AlF adsorbed on Mo(111), supercell area of 1.2 nm² | RPBE//rev-vdW-DF2 (remark: not checked against measurements) | mean adsorption energy per adsorbate (negative if bound) (0.8 per nm²) -2.71 eV | mean adsorption energy per adsorbate (negative if bound) (3.3 per nm²) -2.74 eV | mean adsorption energy per adsorbate (negative if bound) (5.8 per nm²) -2.67 eV | mean adsorption energy per adsorbate (negative if bound) (7.5 per nm²) -2.64 eV | mean adsorption energy per adsorbate (negative if bound) (9.2 per nm²) -2.56 eV | mean adsorption energy per adsorbate (negative if bound) (11.6 per nm²) -2.49 eV
CO adsorbed on Ru(101̄1), supercell area of 0.93 nm² | rev-vdW-DF2 | mean adsorption energy per adsorbate (negative if bound) (1.1 per nm²) -2.19 eV | mean adsorption energy per adsorbate (negative if bound) (4.3 per nm²) -2.05 eV | mean adsorption energy per adsorbate (negative if bound) (7.6 per nm²) -2.05 eV | mean adsorption energy per adsorbate (negative if bound) (9.7 per nm²) -2.03 eV | mean adsorption energy per adsorbate (negative if bound) (11.9 per nm²) -1.88 eV | mean adsorption energy per adsorbate (negative if bound) (15.1 per nm²) -1.62 eV
NO adlayer on the Si-terminated MoSi₂(112) surface (tetragonal phase), supercell area of 1.24 nm² | RPBE//rev-vdW-DF2 (remark: not checked against measurements; the surface itself rearranges) | mean adsorption energy per adsorbate (negative if bound) (3.2 per nm²) -1.85 eV | mean adsorption energy per adsorbate (negative if bound) (4.8 per nm²) -1.87 eV | mean adsorption energy per adsorbate (negative if bound) (9.7 per nm²) -1.60 eV